Calculated properties

Task: estimate the EV93 result for ordered W0.75Mo0.25O3 (I4mm, #107).
Answer: median optical transition energy 4.470 eV

Q: What does PBEsol give for MoSr3O6 (C2/m, #12)?
A: The median optical transition energy is 7.267 eV.

Q: What does HSE06+BSE give for ordered Al0.75Ga0.25O (C2, #5)?
A: The median optical transition energy is 6.318 eV.

Task: estimate the r²SCAN result for bismuth titanate (I4/mmm, #139).
Answer: median optical transition energy 6.021 eV

Task: estimate the PBEsol result for PbLaAgSe3 (P21/m).
Answer: median optical transition energy 3.535 eV and hole eff. mass (directional harmonic avg.) 0.942 m_e

Task: estimate the HSE06+BSE result for gray selenium.
Answer: median optical transition energy 3.637 eV

Task: estimate the HSE06+BSE result for TaLi7O6 (R3, #146) (strained +2.25% in shear between [0001] and [11-20]).
Answer: median optical transition energy 8.669 eV

Task: estimate the TPSS result for HfSeTe (I212121, #24).
Answer: median optical transition energy 4.071 eV

Q: What does PBEsol give for Pb3MgSe2Te2 (Cmmm, #65)?
A: The median optical transition energy is 2.493 eV.

Task: estimate the PBEsol result for Al2ScLaO6 (P-3m1, #164) (ε_[11-20] = +1%, uniaxial).
Answer: median optical transition energy 8.698 eV, total energy per atom referenced to zero strain 0.414 meV atom⁻¹ and longitudinal stress in uniaxial tension (+) or compression (−) 1.225 GPa

Q: What does MS2 give for ytterbium(II) iodide (Pnnm, #58) (strained +5.4% in shear between [001] and [100]) (remark: 4f levels left out)?
A: The median optical transition energy is 7.187 eV, the total energy per atom referenced to zero strain is 3.078 meV atom⁻¹ and the shearing stress is 0.461 GPa.

Q: What does TASK give for PtN2O2 (R-3m) (+2.4% uniaxial strain along [1-100])?
A: The median optical transition energy is 5.404 eV.

Task: estimate the PBEsol result for CaSiF6 (R-3).
Answer: median optical transition energy 16.43 eV

Q: What does r²SCAN give for tetragonal WO3 (P4/ncc) (+1.5% uniaxial strain along [001])?
A: The median optical transition energy is 5.230 eV, the total energy per atom referenced to zero strain is 1.215 meV atom⁻¹ and the longitudinal stress in uniaxial tension (+) or compression (−) is 2.110 GPa.

Task: estimate the r²SCANh result for CdAu2SiS3Se (Cm, #8).
Answer: median optical transition energy 5.772 eV

Q: What does PBEsol give for ZnS (P63/mmc)?
A: The median optical transition energy is 5.751 eV.